Simulation summary

Within PET-OMAD-S (machine-learned potential), ZrTa (space group P4/nmm) is found to have a Hill shear modulus of 24.12 GPa, a VRH Young's modulus of 67.19 GPa, an elastic tensor component C11 of 135.7 GPa, an elastic tensor component C12 of 99.21 GPa, an elastic tensor component C13 of 88.67 GPa and an elastic tensor component C33 of 121.2 GPa.